Simulation summary

formula; system; method; remark; energy difference ΔE relative to the polar phase [meV per 4-atom cell]
monolayer of SnTe isostructural with SnS; at +2% strain along the zigzag axis with the other axis held, in a form that is relaxed from a start with the two planes slid opposite ways, and the metals close together between the chalcogens, on the polar form's lattice; r2SCAN+rVV10; not checked against measurements; 197.64
SnS-type SnSiSeTe monolayer with an upper Si–Te sublayer and a lower Sn–Se sublayer; undisplaced configuration, lattice relaxed independently; LDA; "not checked against measurements; the gap closes, so it's sensitive to the k-mesh"; 10.61
2D PbGeSe2 (SnS prototype), top Ge+Se, bottom Pb+Se; undisplaced configuration, lattice relaxed independently; LDA; not checked against measurements; 59.49